Calculated properties

formula	space group	case	theory	result
La2VPt3Si4	P-4m2	Zn substituting for Si (site 2 of 3), 1 in 16	HSE06	average DOS within approximately ±0.4 eV of the Fermi level 0.360 states/eV per atom; spin polarization around the Fermi energy -3.32 %; max. atomic spin moment ms 2.368 μ_B
L12 Ni3Pt	-	-	TASK	average DOS within approximately ±0.4 eV of the Fermi level 1.191 states/eV per atom; spin polarization around the Fermi energy -77.05 %; max. atomic spin moment ms 0.871 μ_B
tetragonal AuPt6Rh	P4/mmm	neutral antisite platinum on the gold sublattice, cell size N_atoms = 32	r2SCAN	average DOS within approximately ±0.4 eV of the Fermi level 1.464 states/eV per atom
orthorhombic ZnNi4Y2As3	C222	cobalt-on-nickel substitution (site 2 of 3), on 1 of 12 sublattice sites	r2SCAN+rVV10	average DOS within approximately ±0.4 eV of the Fermi level 0.501 states/eV per atom; spin polarization around the Fermi energy -10.77 %; max. atomic spin moment ms 1.429 μ_B
cubic Rh2FeS4	Fd-3m	-	MS2	average DOS within approximately ±0.4 eV of the Fermi level 0.625 states/eV per atom
SrAgF4	I4/mcm	-	PBEsol	average DOS within approximately ±0.4 eV of the Fermi level 0.448 states/eV per atom
monoclinic PdPtBa4Br2	P2/m	neutral bromine interstitial, cell size N_atoms = 32	PBEsol	average DOS within approximately ±0.4 eV of the Fermi level 0.486 states/eV per atom
La2AuZn4Al3	P-4m2	neutral Al vacancy (5-fold site), 30-atom cell	HSEsol	average DOS within approximately ±0.4 eV of the Fermi level 0.429 states/eV per atom
BaAu3Si	C2/m	neutral Ba-on-Au antisite (8-fold site), 30-atom cell	BEEF-vdW	average DOS within approximately ±0.4 eV of the Fermi level 0.415 states/eV per atom
Au7In3	P-3c1	-	PBEsol	average DOS within approximately ±0.4 eV of the Fermi level 0.241 states/eV per atom
trigonal In6Cu3Co	P3m1	-	r2SCAN+rVV10	average DOS within approximately ±0.4 eV of the Fermi level 0.284 states/eV per atom
tetragonal Mo3WNb4	P4/mmm	-	vdW-DF2	average DOS within approximately ±0.4 eV of the Fermi level 0.711 states/eV per atom